DFT results

In adatom on free-standing single-layer 1H-MoS2 under 6% biaxial tensile strain, with one S vacancy in the top face and one in the bottom face as close as possible; rev-vdW-DF2 on r2SCAN+rVV10 geometries (remark: not checked against measurements; the saddle is unconfirmed; assumes that the spin changes freely; leaving the opening costs more); ΔE‡ for passage through the sheet, relative to the landing site: 1.13 eV; out-of-plane migration barrier through the layer, starting at the deepest site: 1.06 eV
one Si atom on free-standing monolayer h-BN with a 21.8° tilt grain boundary of pentagons and heptagons containing B–B bonds, relaxed defect asymmetric between its two sides, one designated the upper; RPBE-D3(0) on r2SCAN+rVV10 geometries (remark: r2SCAN+rVV10 missed the one such barrier measured; bonds of the sheet break open; the atom probably desorbs more easily than it passes; partly strain, at r2SCAN+rVV10's lattice constant); ΔE‡ for passage from above, landing-site reference: 2.07 eV; barrier for passage through the layer for an atom arriving from below, measured from where it lands: 1.65 eV
one O atom on free-standing graphene with a four-atom hole (one C and its three neighbours) whose 6 rim atoms each carry one H; HSE06-D3(BJ) on r2SCAN+rVV10 geometries (remark: r2SCAN+rVV10 missed the one such barrier measured; only between two bound sites, not for getting free; partly strain, at r2SCAN+rVV10's lattice constant); activation barrier for migration from the landing site through the 2D layer: 3.10 eV
one B atom on a free-standing trigonal-prismatic (1H) MoS2 monolayer with one upper-plane S atom exchanged for O; HSE06-D3(BJ) on r2SCAN+rVV10 geometries (remark: r2SCAN+rVV10 missed the one such barrier measured; bonds of the sheet break open; a trap on the path costs more to leave; only between two bound sites, not for getting free; partly strain, at r2SCAN+rVV10's lattice constant); ΔE‡ for passage from above, landing-site reference: 1.15 eV; barrier for passage through the layer for an atom arriving from below, measured from where it lands: 1.20 eV